MgSnBi2 (space group R3m, #160) was studied in PET-OMat-S (machine-learned potential), where its elastic constant C44 equals 7.55 GPa, its Poisson's ratio (Hill average) equals 0.352, its longitudinal speed of sound in a polycrystal equals 2.482 km/s, its transverse speed of sound in a polycrystal equals 1.185 km/s and its elastic Debye temperature equals 122.8 K.
TaNiSi (space group F-43m) was studied in PBEsol, where its elastic constant C44 equals 80.96 GPa, its Poisson's ratio (Hill average) equals 0.327, its longitudinal speed of sound in a polycrystal equals 5.536 km/s, its transverse speed of sound in a polycrystal equals 2.807 km/s and its elastic Debye temperature equals 382.2 K.
Within PET-OMat-S (machine-learned potential), MgSc$_{4}$CdAl$_{2}$ (space group R$\bar{3}$m) is found to have an elastic constant C44 of 32.79 GPa.
rock-salt TiN (space group Fm-3m) was studied in PBE, where its elastic constant C44 equals 165.4 GPa, its Poisson's ratio (Hill average) equals 0.223, its longitudinal speed of sound in a polycrystal equals 9.938 km/s, its transverse speed of sound in a polycrystal equals 5.934 km/s and its elastic Debye temperature equals 920.4 K. In the lab, it shows a C44 of 163 GPa (cubic), a Poisson's ratio of 0.25, a longitudinal speed of sound of 9.4 km/s (Brillouin scattering), a transverse speed of sound of 5.72 km/s (Brillouin scattering) and a Debye temperature of 636 K (B1, calorimetric, computed per mole of metal atoms, not per mole of all atoms, low-temperature specific heat).
HfWCN (space group P3m1) was studied in PET-OMAD-S (machine-learned potential), where its elastic constant C44 equals 137.2 GPa, its Poisson's ratio (Hill average) equals 0.249, its longitudinal speed of sound in a polycrystal equals 5.945 km/s, its transverse speed of sound in a polycrystal equals 3.437 km/s and its elastic Debye temperature equals 510.0 K.
Within PET-OMat-S (machine-learned potential), TaNb$_{2}$C$_{3}$ (space group P$\bar{6}$m2) is found to have an elastic constant C44 of 49.89 GPa.
Within PET-OMat-S (machine-learned potential), K3NaHg8 (space group P3m1) is found to have an elastic constant C44 of 5.26 GPa.
Within LDA, InGaSb$_{2}$ (space group P3m1) (remark: doubtful) is found to have an elastic constant C44 of 20.98 GPa, a Poisson's ratio (Hill average) of 0.291, a Vickers hardness (empirical estimate) of 3.651 GPa, a longitudinal speed of sound in a polycrystal of 3.787 km/s, a transverse speed of sound in a polycrystal of 2.056 km/s and an elastic Debye temperature of 217.2 K.
Within SevenNet-0 (machine-learned potential), Sn$_{2}$GeSi (space group P3m1) is found to have an elastic constant C44 of 13.54 GPa.
Within MACE-MPA-0+D3(BJ) (machine-learned potential), B$_{2}$NP (space group P$\bar{6}$m2) is found to have an elastic constant C44 of 10.62 GPa and a Poisson's ratio (Hill average) of 0.316.
MgCo$_{6}$Sn$_{6}$ (space group P6/mmm) was studied in PET-OMat-S (machine-learned potential), where its elastic constant C44 equals 30.01 GPa.
rock-salt HfN (space group Fm-3m) was studied in TPSS, where its elastic constant C44 equals 114.9 GPa, its Poisson's ratio (Hill average) equals 0.261, its longitudinal speed of sound in a polycrystal equals 5.978 km/s, its transverse speed of sound in a polycrystal equals 3.398 km/s and its elastic Debye temperature equals 497.0 K. Measurements on HfN (Fm-3m) find a C44 of 150 GPa (rock salt), a Poisson's ratio of 0.25 (cubic) and a Debye temperature of 291 K (NaCl type, 298 K, diffraction, X-ray Debye-Waller factors).
Within SevenNet-0 (machine-learned potential), La$_{2}$RuAlO$_{6}$ (space group P4/mmm) is found to have an elastic constant C44 of 40.99 GPa.
InGa$_{2}$Al$_{3}$Sb$_{6}$ (space group P31m) was studied in PET-MAD-S 1.6 (machine-learned potential), where its elastic constant C44 equals 21.70 GPa, its Poisson's ratio (Hill average) equals 0.268, its Vickers hardness (empirical estimate) equals 4.067 GPa, its longitudinal speed of sound in a polycrystal equals 4.168 km/s, its transverse speed of sound in a polycrystal equals 2.346 km/s and its elastic Debye temperature equals 249.7 K.
Within Stillinger-Weber (force field), Zn$_{5}$HgTe$_{6}$ (space group P3m1) is found to have an elastic constant C44 of 16.55 GPa.
body-centered cubic Nb was studied in PBEsol, where its elastic constant C44 equals 18.26 GPa, its Poisson's ratio (Hill average) equals 0.422, its longitudinal speed of sound in a polycrystal equals 5.043 km/s, its transverse speed of sound in a polycrystal equals 1.854 km/s and its elastic Debye temperature equals 241.8 K. When it is measured, the C44 is 29 GPa (bcc, single crystal, 300 K, adiabatic), the Poisson's ratio is 0.397 (bcc, 298 K), the longitudinal speed of sound is 5100 m/s, or 5.1 km/s (bcc, 293 K), the transverse speed of sound is 2092 m/s, or 2.092 km/s (293 K) and the Debye temperature is 275 K (bcc, calorimetric, approximate).